Q: What does r2SCAN+rVV10 give for Pm-3m SmRh(100) on C2/m Gd3BiO3(20-1)?
A: The shortest interatomic distance across the interface is 2.61 Å and the interfacial dipole shift is -0.0616 eV.

Task: estimate the r2SCAN+rVV10 result for the copper(100)/yttrium oxide (110) interface.
Answer: shortest interatomic distance across the interface 2.00 Å and interfacial dipole shift 2.29 eV